1. monoclinic ZnGaInO$_4$ [P2/m, #10], Li$_\text{Zn}$, row-type Ga/Zn arrangement, net charge: -1, defect symmetry: Cs: r2SCAN meta-GGA mean distance from Li to 4 O neighbours (for the defect's Li) 1.981 Å, net spin moment 0 μB